Within HSE06 hybrid DFT, MoCu₂ intermetallic [R-3m] (remark: without LO-TO splitting) is found to have a top zone-centre optical mode of 209 1/cm.